* Cu (space group Fm-3m), solute Bi on the (100) surface, unreconstructed, with the step along [011], on the vicinal (9 -1 1) surface with terraces 11.4 Å wide, one Bi per 7.6 Å of step, relative to Bi in place of a top-layer Cu atom in the terrace's middle: r2SCAN+rVV10 on rescaled PBEsol geometries (remark: not checked against measurements; the guest largely left this site as it relaxed) site energy E_site of an impurity substituting for an outermost-layer Cu atom at the bottom of the step 0.79 eV
* the reaction Si3H8* + I* → SiH3SiH2SiH2* + HI* on Si-terminated NbSi2(10-12) precovered with 5.2 I per nm², 1.53 nm² cell: RPBE//rev-vdW-DF2 (remark: the layer rearranges into a higher form than its reference, and a lower one may exist; the barrier may be too high, as the path starts above the reactants' lowest state; the surface itself rearranges) activation barrier for the back reaction starting from separately adsorbed products 1.47 eV
* 4H-silicon carbide, Er-for-Si substitution, 4H, Si(k) site, charge state +1, 2 unpaired electrons: r²SCAN (remark: rough, as its electronic state depends on the k-points; sensitive to a small gap between the defect's levels) k_stretch(Er–C) for the nearest C 10.3 eV/Å², radial force constant kr between Er and each of the 2nd to 3rd closest neighbouring C atoms 8.8 eV/Å², Er–C stretching force constant for the 4th nearest C atom 9.4 eV/Å²
* amorphous Al2O3/amorphous InGaZnO4 heterostructure, Al atom (bonded to 4 O at 1.76 to 1.83 Å; 2.7 Å from the defect's centre; 1.7 Å into the amorphous Al2O3 from the interface) at an O vacancy with added N (charge +4; spin moment 1 μB; 0.4 Å into the amorphous Al2O3 from the interface) in a stack: r2SCAN ΔSCF on HSE06 geometries (remark: atoms' shifts narrowly missed their lab check; one small model of the interface; the mean of any spin-split line; includes a wider rearrangement of the stack; an unsure alignment; atoms move off their sites; the passivant doesn't stay bonded at the defect; the frozen core made Al's shifts 12% off in test molecules) Al 2p BE shift (reference: mean peak position inside the amorphous Al2O3, defect absent) 1.76 eV
* amorphous Ga2O3, O atom (bonded to 3 Ga; 3.12 Å from the defect) at an O vacancy holding one H (charge +1; as H on metal; the missing O was bonded to 3 Ga; nearest metals Ga at 1.7 Å, Ga at 1.9 Å, Ga at 2.8 Å, Ga at 2.9 Å and Ga at 3.2 Å): r²SCAN (remark: not checked against measurements; a learned potential made the glass; without the cell's charged background, about 0.2 eV higher per unit of positive charge; with the core hole its sign may differ) initial-state oxygen 1s core-electron binding energy minus its mean value in the film without defects -0.96 eV, O 1s binding energy shift without final-state effects, relative to the same atom in the absence of the defect -0.01 eV
* titanium mononitride (space group Fm-3m), Os-for-N substitution, element-rich limits at μi = μi(pure element) or where a vacancy formation energy reaches zero, other compounds neglected: PBEsol on r2SCAN geometries (remark: not checked against measurements) heat of solution of bulk osmium at the Ti-rich limit 6.97 eV, heat of solution of bulk osmium at the N-rich limit 9.51 eV
* reaction Ru(C6H6)(chd)* → Ru(cyclo[CCHCHCHCHCH])(chd)* + H* on Ru(0001), chd: 1,3-cyclohexadiene: harmonic transition-state theory on r2SCAN+rVV10//rev-vdW-DF2 (remark: the same calculation in rev-vdW-DF2 missed its lab check on barriers; an adsorbate's ring lies on the surface, and has nearly left its metal) log10 of the backward rate constant in site⁻¹ s⁻¹ at 300 °C and unit coverages -15.8
* zinc-blende GaP (space group F-43m), vacancy of P next to interstitial H, charge -1, spin 1/2, about Cs symmetry, nucleus: Ga with 1 H at 1.59 Å and 3 P at 2.35 to 2.38 Å, 3.75 Å from the atom with the most spin: HSE06 (remark: the isotropic part lacks core polarization) isotropic hf interaction constant a of ⁶⁹Ga 292 MHz, dipolar hyperfine coupling T(⁶⁹Ga) (A∥ = A_iso + 2T) 14.0 MHz